| crystal | symmetry | theory | result |
|---|---|---|---|
| K3MgZn2P3O12 | C2 | r²SCAN | mean electron effective mass 0.53 electron masses |
| orthorhombic Pd3Pt9Al4 | Amm2, orthorhombic | r²SCAN | formation energy -0.72 eV per atom |
| cubic Y6Al2O | Fm-3m, cubic | HSE12s | theoretical band gap 0.00 eV |
| cubic TaNbWMo | F-43m, cubic | r²SCAN | volume 16.7 Å³ per atom |